Calculated properties

Task: estimate the PW6B95-D3(BJ)//ωB97X-D3(BJ) result for an intermediate of the gas-phase ligand exchange Ir(hfac)(CO)2 + BH3 → IrH(CO)2 + BH2OC(CF3)(CHC(CF3)(O)) (singlet, with both the old and the new bonds; hfac: hexafluoroacetylacetonate) (remark: not checked against measurements).
Answer: enthalpy at 298 K relative to the separated reactants -59.1 kJ/mol

Q: What does r2SCAN-D4//ωB97X-D3(BJ) give for the association complex formed by WH2F4 and BH3 in the gas phase before they exchange ligands to yield WH3F3 and BH2F (singlet) (remark: not checked against measurements)?
A: The enthalpy at 298 K relative to the separated reactants is -121.7 kJ/mol.

Q: What does ωB97M-V//ωB97X-D3(BJ) give for a ligand-exchange intermediate for RhCl3(g) + BBr3(g) → RhBrCl2(g) + BBr2Cl(g) (singlet, with both the old and the new bonds) (remark: not checked against measurements; a ground state's spin is unsure)?
A: The enthalpy at 298 K relative to the separated reactants is -109.8 kJ/mol.

Task: estimate the ωB97M-V//ωB97X-D3(BJ) (ωB97X-V for some structures) result for the product complex of the gas-phase ligand exchange NiCl2 + Al(N(CH3)2)3 → Ni(N(CH3)2)Cl + Al(N(CH3)2)2Cl (triplet) (remark: not checked against measurements).
Answer: enthalpy at 298 K relative to the separated reactants -240.5 kJ/mol